| compound | system | method | remark | result |
|---|---|---|---|---|
| O vacancy with 2 H atoms added near the interface between amorphous SiO2 and β-Ga2O3(-201) | β-Ga2O3, d = 1.0 Å from interface 1 | HISS | one site in one model; a metastable level in HSE06; includes a wider rearrangement of the stack; its depth differs with its charge; the same calculation in HSE06 missed its lab check | transition level above valence band of β-Ga2O3 (+2/+1) 4.78 eV; transition level above valence band of β-Ga2O3 (+1/0) 3.10 eV |
| Sn on Ga's site near the interface of amorphous Al2O3 on β-Ga2O3(-201) | β-Ga2O3, d = 0.5 Å from interface 1 | HISS | one site in one model; one charge is only metastable; the same calculation in HSE06 missed its lab check | transition level above valence band of β-Ga2O3 (+1/0) 5.48 eV |